{"formula": "monoclinic ZrO2", "sg": "P21/c", "case": "La on Zr's site next to N on O's site, charge -1, spin 1/2, on the O site with 4 Zr at a mean 2.21 Å, about C1 symmetry, nucleus: O with 2 Zr at 1.98 to 2.07 Å and 1 La at 2.24 Å, 4.49 Å from the atom with the most spin", "xc": "DD-PBE0 on HSE06 geometries", "remark": "this charge is never the stable one", "¹⁷O A_iso [MHz]": -8.16, "anisotropic ¹⁷O hyperfine coupling constant b (A∥ = a + 2b) [MHz]": -2.95, "electric quadrupole interaction constant eQV_zz/h of O-17 [MHz]": 1.35, "N↑ − N↓ in the atom's Voronoi cell [electrons]": 0.017}
{"formula": "polar orthorhombic HfO2", "sg": "Pca2_1", "case": "Y-for-Hf substitution (Y(Hf)), charge 0, spin 1/2, about C1 symmetry, nucleus: O with 3 Hf at 2.13 to 2.25 Å and 1 O at 2.34 Å, with the most spin", "xc": "PBEsol on HSE06 geometries", "remark": "a lower, rearranged state exists; the defect's images may have set the spin's place; the electron may be partly the host's own", "¹⁷O A_iso [MHz]": -27.6, "anisotropic ¹⁷O hyperfine coupling constant b (A∥ = a + 2b) [MHz]": -67.1, "electric quadrupole interaction constant eQV_zz/h of O-17 [MHz]": -5.95, "N↑ − N↓ in the atom's Voronoi cell [electrons]": 0.436}
{"formula": "sapphire (Al2O3)", "case": "Ge-for-Al substitution paired with a Cl-for-O substitution (Ge(Al)–Cl(O)), charge +1, spin 1/2, about C1 symmetry, nucleus: O with 3 Al at 1.86 to 1.97 Å and 1 Ge at 2.21 Å, 2.21 Å from the atom with the most spin", "xc": "r²SCAN on HSE06 geometries", "remark": "this charge is never the stable one; in a test radical the isotropic part was over 25% off the all-electron value", "¹⁷O A_iso [MHz]": -35.6, "anisotropic ¹⁷O hyperfine coupling constant b (A∥ = a + 2b) [MHz]": -8.47}